formula  space group  theory  computed electronic band gap [eV]
CdI  P6_3/mmc  HSE06+D3  2.6
Ni2Be2P  P3m1  r2SCAN  0.0
InAlAs2  R3m  r²SCAN+rVV10  1.1
Sc3Hf3Os4Ir2  Pmm2  r2SCAN  0.0